Calculated properties

Calculations on Si migration by the vacancy mechanism in PtAl2 [Fm-3m] (on Al's site, paired with a vacancy of Al) with r²SCAN yield a Bader charge of Si (in the lowest state) of 0.77 e, a magnetic moment of Si (in the lowest state) of 0 μB, a relaxation volume (in the lowest state) of -9.0 Å³, a shortest Si-Pt distance (in the lowest state) of 2.47 Å and a shortest Si-Al distance (in the lowest state) of 2.91 Å.
Calculations on a surface Si atom (bonded to 3 N, and to O of the adsorbate; 0.2 Å above the adsorbate-free surface's top heavy atom) beside intact adsorbed MeOH on β-Si₃N₄ (101̄0) surface without adsorbates (adsorption density 0.76 nm⁻²) with r2SCAN on r2SCAN+rVV10 geometries yield a Bader charge of Si (ground state) of 3.10 e and a Bader charge of Si (with the core hole, counting its charge) of 3.13 e.